compound & space group & case & functional & cRPA Hubbard U for the frontier d bands [eV] & J_H (cRPA, frontier d bands) [eV] & cRPA U/W ratio of the frontier d bands & interionic electron-transfer cost normalised to the hopping-induced spread of the orbitals \\
\hline
Ru2O5 & C2/c & bands: r2scan & constrained RPA (on r²SCAN's bands without spin) & 2.0 & 0.23 & 0.61 & 0.67 \\